The N–Zr complex (N_{O}–Zr_{Hf}) in ferroelectric orthorhombic hafnium dioxide (charge 0, spin 1/2, on the O site with 3 Hf at a mean 2.10 Å, about C1 symmetry, nucleus: Hf with 1 N at 2.10 Å and 6 O at 2.11 to 2.24 Å, 2.1 Å from the atom with the most spin) was studied in HSE (remark: the electron may be partly the host's own; the isotropic part lacks core polarization), where its isotropic component of the ¹⁷⁷Hf hyperfine tensor equals -25.6 MHz and its ¹⁷⁷Hf anisotropic hyperfine parameter b (A∥ = a + 2b) equals 0.69 MHz.